Simulation summary

Within HISS+SOC, monoclinic BiSb3Se6 (P21/m) is found to have a calculated smallest direct gap of 0.932 eV.

The (101) facet of tetragonal NiCu2Zn3 (P4/mmm) (film thickness 10.4 Å) was studied in r²SCAN, where its work function equals 4.35 eV.

The point defect As_Sb (site 1 of 2) in trigonal In5AlP4Sb2 (P3m1) (substituted fraction x = 1/6) was studied in r²SCAN, where its substitution energy equals -0.65 eV.

The (100) facet of tetragonal Li4OBr2 (I4/mmm) (film thickness 7.8 Å) was studied in r2SCAN+D3(BJ)-ATM, where its electron affinity equals 1.36 eV.

Within HSE, the point defect Mo_Ta in monoclinic ordered KTa0.5Nb0.5O3 (Cm) (substituted fraction x = 1/4) (remark: doubtful: it includes the strain energy of another functional's geometry) is found to have a substitution energy of 4.53 eV.

Within TASK, the (110) facet of orthorhombic ordered Mg0.5Cd0.5S (Pmc21) (film thickness 14.1 Å) is found to have an ionization energy of 6.44 eV.

Within PET-MAD-S 1.6 (machine-learned potential), the point defect P_S (site 3 of 4) in monoclinic ordered Hg0.4Zn0.6S0.8Se0.2 (Cm) (substituted fraction x = 1/20) is found to have a substitution energy of 1.56 eV.

Within HSE12, the (010) facet of monoclinic Al3BNP3 (Cm) (film thickness 8.7 Å) is found to have a calculated band gap of 1.66 eV.